Simulation summary

Compound  Space group  Method  Lowest optical phonon frequency at Γ (imaginary shown as negative) [cm-1]
HfTa3C2As2  P3m1  MACE-MPA-0 (machine-learned potential)  61.06